DFT results

r²SCAN run on MgHgZnSe₃ (P3m1) finished: lattice constant a = 4.195 Å, lattice constant c = 10.28 Å